Simulation summary

Q: What does DFT-PBEsol give for Sc₃Si₅/Si (doping 3 × 10²⁰ cm⁻³)?
A: The Fermi level's depth in the slab's own bands is 0.020 eV.

Q: What does r2SCAN give for CoSi2 on Si, type A, Pt first, doped to 3 × 10²⁰ cm⁻³?
A: The Fermi level's depth in the slab's own bands is 0.00 eV, the log10 of the n-type contact resistivity is -8.52 Ω cm² and the log10 of the p-type contact resistivity is -9.08 Ω cm².